Calculated properties

According to PBEsol on r2SCAN geometries, Li migration by the vacancy mechanism in Mo2C [Pbcn] (on Mo's site, paired with a vacancy of Mo, axes a < c < b) (remark: not checked against measurements; activation energies built on it missed their lab check) has an activation energy for migration in the [100] direction of 3.04 eV, an upper-bound migration barrier for diffusion in the (010) plane of 3.17 eV, an upper limit on the migration energy for diffusion in all three dimensions of 3.17 eV and a highest saddle-point energy for solute jumps, relative to the most stable solute–vacancy pair of 1.39 eV. According to LAK on r2SCAN geometries, an O atom (bonded to 4 Zn at 1.92 to 2.01 Å) in In-Zn-O in the amorphous phase (In:Zn at. ratio 1:1) (defect-free, quenched sample 5) (remark: such values missed their lab check; a learned potential made the glass) has a C_Q(¹⁷O) of -2.70 MHz. According to binary-encounter-Bethe (BEB) theory on G0W0 levels//ωB97X-D3(BJ), gaseous [InH3]2 (name: indium trihydride dimer) (remark: not checked against measurements) has a 100 eV total electron ionisation (EI) cross-section of 10.8 Å², a 200 eV total electron ionisation (EI) cross-section of 8.84 Å², a 500 eV total electron ionisation (EI) cross-section of 5.47 Å² and a 1000 eV total electron ionisation (EI) cross-section of 3.41 Å². At the r²SCAN level, the Hᵢ-Ca(Hf) complex in monoclinic HfO₂ [P2₁/c, No. 14] (charge -1) shows a q_Bader(O) for one atom 1.4 Å from the defect center of -1.36 e, a q_Bader(O) for one atom 1.7 Å from the defect center of -1.31 e, a q_Bader(O) for one atom 2.4 Å from the defect center of -1.29 e, a q_Bader(O) for one atom 2.6 Å from the defect center of -1.35 e, a q_Bader(O) for one atom 2.7 Å from the defect center of -1.34 e and a q_Bader(Hf) for one atom 3.0 Å from the defect center of 2.63 e. At the ωB97M-V/SMD//B3LYP-D4 level, the oxidative attack of H₂O₂ on the In–P bond of the In(OH)₂(H₂O)–PH₂ cluster model of InP in water (no further explicit waters, etchant at 1 mol/L, an alternative to the lowest path found, multistep oxidation) (remark: this method missed its lab check; the vibrations don't confirm a saddle; probably too high, as this functional overestimates saddles with a long O-O bond; the metal has fewer neighbors than in many solids, so may react far more easily than its film; the metal may hold too few waters; ωB97M-V's barriers on metals are below measured ones) shows a ΔG‡(25 °C, largest rise from reactants or any earlier minimum) of 132.8 kJ/mol. According to HSE, the Nb(Zr)-F(O) complex in monoclinic ZrO₂ (charge +1, spin 1/2, on the O site with 3 Zr at a mean 2.09 Å, about C1 symmetry, nucleus: Zr with 7 O at 2.05 to 2.31 Å, 3.5 Å from the atom with the most spin) (remark: not checked against measurements) has a ⁹¹Zr quadrupole coupling constant CQ of -27.6 MHz and a ηQ of 0.15. At the r2SCAN+rVV10 level, a wurtzite AlN (10-10) slab model (space group P63mc, 6 cation layers, no substrate) (3×2 cell, bare, doped with 1 Lu for Al per 92 Å² cell, dopants in the second cation layer) (remark: not checked against measurements) shows an average ECN of Lu of 3.9, an average nearest-neighbor bond length of Lu of 2.140 Å, an average Bader charge of Lu of 1.84 e and a mean change of the bond vectors well away from the dopants of 0.00 Å. At the LAK on r2SCAN geometries level, β-Ga2O3 (C2/m) with Pb on 1.67% of the Ga sites (6.3×10²⁰ cm⁻³) (periodic array of neutral dopants, site beside 6 O, at the undoped r2SCAN lattice, site symmetry m, no spin-orbit coupling) (remark: not checked against measurements; another form is close in energy, and other methods may prefer it) shows a ΔEV on doping (host-core aligned) of -0.006 eV, a band-unfolding weight of the VBM state of 97 %, a VBM weight on Pb of 0.1 % and a VB edge exchange splitting (minority spin minus majority spin) of 0.013 eV. At the r2SCAN+rVV10 on rev-vdW-DF2 geometries level, an ordered monolayer of the alkyne C6H10 (R-C≡CH → RCC* + ½ H2, R = butyl) on Al(111) (clean surface) (4.15 molecules per nm², 2 per cell) (remark: not checked against measurements) shows a work function of the unfunctionalized surface of 4.17 eV. According to transition-state theory on r2SCAN+rVV10, the reaction CCl4(g) → CCl3* + Cl* (dissociative adsorption; CCl3 goes to the As atom and Cl to the In atom) at a threefold atom at the trench's edge and the dimer atom that it bears (bare In and bare As) on bare InAs(001)-β2(2×4) (2.96 nm² cell) (remark: this method missed its lab check on barriers; its electronic state is in doubt) has a decadic logarithm of the rate per available site in 1/s, from the gas phase over the barrier, at 1 Torr and 400 °C of 2.4, a decadic logarithm of the rate per available site in 1/s, from the gas phase over the barrier, at 1 Torr and 550 °C of 2.5, a decadic logarithm of the rate per available site in 1/s, from the gas phase over the barrier, at 1 Torr and 700 °C of 2.6, a log10 of the rate constant in s⁻¹ from the adsorbed state at 400 °C of 9.4, a log10 of the rate constant in s⁻¹ from the adsorbed state at 550 °C of 10.0 and a log10 of the rate constant in s⁻¹ from the adsorbed state at 700 °C of 10.5. According to B2GP-PLYP-D3(BJ)//ωB97X-D3(BJ), the gas-phase ion-pair formation e⁻ + BMe2(CH2Ph) → BMe2⁺ + CH2Ph⁻ + e⁻ (remark: not checked against measurements) has an Eth (thermochemical, 0 K) of 8.99 eV. According to r2SCAN with a full core hole, an O atom (neighbours Ga at 1.83 Å (which has 4 O), Zn at 1.96 Å (4 O), Zn at 2.00 Å (4 O)) in amorphous Ga-Zn oxide (Ga:Zn = 2:1) (defect-free, quenched sample 4, 1 eV broadening, energy scale calibrated to ZnO's measured peak) (remark: such values missed their lab check; a learned potential made the glass) has a photon energy at which the O K-edge absorption cross section first reaches 0.25 Mb of 532.45 eV, an E_centroid (O K-edge XAS, 528–548 eV) of 538.21 eV, an E_peak (O K-edge XAS, peak 1 of 2) of 534.5 eV and an O K-edge photoabsorption peak location (no. 2 of 2) of 538.6 eV. At the r²SCAN level, an In atom (bonded to 5 O; 3.35 Å from the defect) at an O vacancy (charge 0; the missing O was bonded to 2 Ga; nearest metals Ga at 1.6 Å, Ga at 1.7 Å, Ga at 2.6 Å, In at 3.3 Å and In at 3.5 Å) in In-Ga-O in the amorphous phase (In:Ga at. ratio 1:2) (remark: not checked against measurements; a learned potential made the glass; with the core hole its sign may differ) shows an In 1s binding energy shift without final-state effects, relative to the In average in the defect-free film of 0.33 eV and an In 1s binding energy shift in the initial-state approximation, relative to the same atom without the defect of -0.08 eV. At the r2SCAN molecular dynamics level, a recoiling Ga atom in GaP [F-43m] (bonded to 4 P, 144-atom cell at 0 K, kicked along [0.34 0.92 -1], 49° from pointing at a bonded neighbour, on a line that passes 1.0 Å from the Ga atom 3.7 Å ahead) shows a peak kinetic energy of any non-PKA atom (6.91 eV recoil) of 1.5 eV, a peak kinetic energy of any non-PKA atom (8.29 eV recoil) of 1.9 eV, a peak kinetic energy of any non-PKA atom (9.95 eV recoil) of 2.3 eV, a peak kinetic energy of any non-PKA atom (10.9 eV recoil) of 2.7 eV and a peak kinetic energy of any non-PKA atom (11.9 eV recoil) of 0.9 eV. According to PBE0-D3(BJ)/SMD//B3LYP-D4, Si–Ge bond oxidation in Si(OH)₃-GeH₃ (SiGe model cluster) by aqueous ClO⁻ (3 further explicit waters, etchant at 1 mol/L, one-step oxidation) (remark: this method missed its lab check; only the oxidant's O transfer was searched, and its Cl transfer may be much faster; ωB97M-V's barriers for Ge and SiGe are far above those from measured etch rates) has a ΔG‡(25 °C, largest rise from reactants or any earlier minimum) of 42.0 kJ/mol and a log10 of the Eyring rate constant per bond (s⁻¹) at 25 °C and 1 M etchant of 5.4. According to r2SCAN+rVV10, the reaction (O)2Al(OiPr)* + H2O → (O)2Al(OH)* + iPrOH (co-reactant's ligand exchange; following O-H* + AlMe2(OiPr) → O-AlMe(OiPr)* + CH4 and then O-H* + O-AlMe(OiPr)* → (O)2Al(OiPr)* + CH4; the grafted Al is bonded to two O, one OH and one Si of the surface) on OH-terminated amorphous SiO₂ (4.1 OH nm⁻²) (1.45 nm² cell) (remark: not checked against measurements; one patch of a glass that a learned potential made) has a ΔE_rxn (separated reactants → separated products) of 0.31 eV, an energy of reaction ΔEr at the most favourable site studied (reactants and products both separated) of 0.06 eV, a ΔE_rxn from separated reactants to products still adsorbed on the surface of -1.56 eV and a volatile by-product desorption energy of 1.87 eV. At the DD-r2SCAN level, the S(Si)-Pt(Si) complex in diamond cubic Si (in its lowest form at each charge) shows a minimum eigenvalue of the elastic dipole tensor P(q = +2), electron chemical potential at the VBM (positive for a defect that expands the host) of -8.2 eV, a median eigenvalue of Pij for q = +2 and EF = Ev (positive = lattice expansion) of -8.2 eV and a P_max(q = +2, EF = E_VBM), largest eigenvalue of the elastic dipole tensor (positive = expansion) of 10.1 eV. According to r2SCAN+rVV10//rev-vdW-DF2, H₂O adsorbed on Ir(111) with a precoverage of 2.9 CH₂CHCH₂ nm⁻² (1.03 nm² cell) (remark: the same calculation in rev-vdW-DF2 missed its lab check on clean surfaces) has an adsorption energy E_ads (negative = bound) of -0.47 eV. According to HSE, an O atom (bonded to 1 Si at 1.61 Å and 1 Hf at 1.99 Å with an angle of 133°; 3.3 Å from the defect's centre; 0.7 Å into the amorphous SiO2 from the interface) at interstitial H (charge -1; 2.3 Å into the amorphous SiO2 from the interface) in a stack of amorphous SiO₂ capped with amorphous HfO₂ (remark: one small model of the interface) has a net charge on O from ground-state IAO population analysis of -0.87 e. At the LAK on r2SCAN geometries level, an O atom (bonded to 2 In, 1 Ga and 1 Zn; 3.50 Å from the defect) at two interstitial H from a split H2 (charge 0; as one H on metal and a hydroxyl; the metals nearest to either H are Zn at 1.7 Å, Zn at 1.8 Å, In at 2.7 Å, Zn at 2.7 Å and Zn at 2.7 Å) in amorphous In-Ga-Zn-O (In:Ga:Zn = 5:1:6) (remark: such values missed their lab check; a learned potential made the glass; the sign means little, as η is near 1) shows a C_Q(¹⁷O) of 1.65 MHz. According to RPBE//rev-vdW-DF2, Al(CH₃)* + H* → CH₄* + Al* on Ni₂Al₃(10-11) (Al termination) has an Ea relative to separately adsorbed reactants of 1.82 eV. According to harmonic transition-state theory on optB88-vdW//rev-vdW-DF2, the reaction Ru(cymene)(tmm)* → Ru(cymene)* + tmm* on Ru(0001) precovered with 5.0 O per nm² (1.59 nm² cell, cymene: p-cymene, tmm: trimethylenemethane) (remark: the same calculation in rev-vdW-DF2 missed its lab check on clean surfaces' barriers; the path may rise further; any barrier to entering the layer is left out; only an estimate, as no saddle converged; may be too fast, as any rise to the separated fragments isn't counted) has a log10(reaction probability per collision from the gas) at 300 °C, site blocking by the layer ignored of -2.9. At the LDA on r2SCAN+rVV10 geometries level, a wurtzite-phase AlN (0001) layer between two grounded Ti-terminated TiN (111) contacts (8 cation planes thick, rock-salt TiN strained to fit the film, abrupt single-domain model, with 2/3 N added for each outermost cation at its top interface, polarized toward the top interface) (remark: not checked against measurements; includes any change in the interface's reconstruction) shows a formation energy with respect to the stoichiometric interface and N₂ at 0 K, without corrections of -2.82 eV per N added. At the r²SCAN level, the P(In)-Be(In) complex in cubic InP [F-43m, No. 216] (charge 0, Cs symmetry, local vibrational mode: the 13th highest of 13 found about its light atoms, mainly a stretch of P-P, in a phonon gap) (remark: its lab check passed, but had no case like this; further local modes may be missing) shows a harmonic vibrational frequency of 187 cm⁻¹.